## C on O's site with added H near the interface of amorphous SiO2 on amorphous InGaZnO4 (model 2), 3.4 Å into the amorphous InGaZnO4 from interface 2
r2SCAN results
remark: one site in one model; includes a wider rearrangement of the stack; its depth differs with its charge; the passivant doesn't stay bonded at the defect; an unsure charge correction; not checked against measurements
H dissociation energy to interstitial H 5.0 Å into a-InGaZnO4, E_F at the CBM of a-InGaZnO4: -0.10 eV